Simulation summary

| Crystal | Case | Method | Remark | Result |
|---|---|---|---|---|
| alpha-cristobalite SiO2 (101) surface carrying 4.9 × 10¹⁴ single silanols/cm² | band of the symmetric C-H stretch of CH3 bonded to N (one mode per cell) at the reacting site before the step O-Hf(NEtMe)(OH)2* + H2O → O-Hf(OH)3* + HNEtMe (earlier: Hf(NEtMe)4 binds at O-H and loses NEtMe as HNEtMe, then H2O replaces the grafted group's NEtMe with OH, releasing HNEtMe (twice)), A_cell = 1.6 nm² | rev-vdW-DF2 | such values missed their lab check in r2SCAN+rVV10 | harmonic normal-mode frequency 2874 cm^-1 |
| hydroxylated monoclinic HfO2(-111) with terminal and bridging OH densities of 2.3 and 2.3 nm⁻² respectively | band of the bend of OH bonded to two Hf (the higher in wavenumber of 2 such; one mode per cell) at the reacting site after the step O-H* + ZrCl4 → O-ZrCl3* + HCl, A_cell = 1.3 nm² | r2SCAN+rVV10 | such values missed their lab check in r2SCAN+rVV10; the product may have lower forms | harmonic normal-mode frequency 1088 cm^-1; harmonic band position after H → D exchange 788 cm^-1 |